DFT results

Q: What does DFT (r2SCAN) give for W2AlC [P6_3/mmc]?
A: The electrical resistivity at 300 K is 34.3 μΩ·cm.

Q: What does DFT (r2SCAN) give for MgSc2Cd [P4/mmm]?
A: The electrical resistivity at 300 K is 33.3 μΩ·cm.